- BaCaAl4O8 in Imm2, electrons: r²SCAN with spin–orbit coupling highest power factor over relaxation time (300 K) 2.7 ×10¹⁰ W/(m K² s), highest power factor over relaxation time (600 K) 7.4 ×10¹⁰ W/(m K² s), highest power factor over relaxation time (900 K) 13 ×10¹⁰ W/(m K² s)